Calculated properties

PBEsol+D3(BJ) run on BiSbTe3, two-dimensional (2D) nanosheet finished: ionization potential = 5.13 eV